DFT results

formula & case & theory & remark & result \\
\hline
aqueous cleavage of the Si-O bond of SiH(SiH3)2-OH (a cluster model of silicon) by HF with H3O⁺ & 3 extra explicit H2O, [preassociated etchant] = 1 M, associative mechanism & DLPNO-CCSD(T)/CBS//B3LYP-D4 plus ωB97M-V/SMD solvation & this method missed its lab check & complexation free energy at 25 °C (reactant complex minus separated reactants) 28.1 kJ mol⁻¹; Gibbs energy change at 25 °C on going from the separated reactants to transition state 1 (Si-F formation accompanied by 3 H transfers) 53.6 kJ mol⁻¹; free energy ΔG of the reaction intermediate referenced to infinitely separated reactants (adduct, 25 °C) 21.3 kJ mol⁻¹; G_rel of the product complex (25 °C, reference: infinitely separated reactants) 1.8 kJ mol⁻¹ \\
Si cluster model SiH(SiH3)2-H undergoing Si-H oxidation by HOCl in water & concerted oxidation with 3 additional explicit waters, etchant concentration 1 mol L⁻¹ & DLPNO-CCSD(T)/CBS//B3LYP-D4 plus ωB97M-V/SMD solvation & this method missed its lab check & complexation free energy at 25 °C (reactant complex minus separated reactants) 32.5 kJ mol⁻¹; Gibbs energy of the transition state relative to the separated reactants (Si-O forms, H-O forms, Si-H breaks, O-Cl breaks and 2 H transfers, 25 °C) 132.4 kJ/mol; G_rel of the product complex (25 °C, reference: infinitely separated reactants) -316.0 kJ mol⁻¹ \\
the aqueous cleavage of the Si-O bond of Si(CH(CH3)2)(OH)2-OSiH3 (a cluster model of a low-k film or a silane's monolayer) by HF with H3O⁺ & 3 further explicit waters, etchant at 1 mol/L, its parts already together, associative path & PBE0-D3(BJ)/SMD//B3LYP-D4 & this method missed its lab check & complexation free energy at 25 °C (reactant complex minus separated reactants) 23.4 kJ mol⁻¹; Gibbs energy change at 25 °C on going from the separated reactants to transition state 1 (Si-F formation accompanied by 2 H transfers) 71.9 kJ mol⁻¹; relative Gibbs energy of intermediate 1 (adduct, 25 °C, separated reactants = 0) 33.1 kJ mol⁻¹; ΔG‡(TS2, H transfer) measured from the separated reactants at 25 °C 55.9 kJ mol⁻¹; Gibbs energy ΔG of the 2nd intermediate (addition complex) relative to the infinitely separated reactants at 25 °C 56.9 kJ mol⁻¹; Gibbs free energy of TS3 (H transfer) relative to the separated reactants at 25 °C 56.8 kJ mol⁻¹ \\
oxidative attack of HO2⁻ on the Si–Si bond of the SiH(SiH3)(OH)–SiH3 cluster model of Si in water & 3 additional explicit water molecules, 1 M etchant, stepwise oxidation & PBE0-D3(BJ)/SMD//B3LYP-D4 & this method missed its lab check & complexation free energy at 25 °C (reactant complex minus separated reactants) -18.1 kJ mol⁻¹; ΔG‡(TS1) vs. separated reactants (Si–O formation, 25 °C) 20.3 kJ mol⁻¹; free energy ΔG of the reaction intermediate referenced to infinitely separated reactants (adduct, 25 °C) 5.6 kJ mol⁻¹; G_rel of TS2 (Si–O formation + Si–Si scission + O–O scission + H transfer, 25 °C, zero at isolated reactants) 8.4 kJ mol⁻¹; G_rel of the product complex (25 °C, reference: infinitely separated reactants) -520.2 kJ mol⁻¹ \\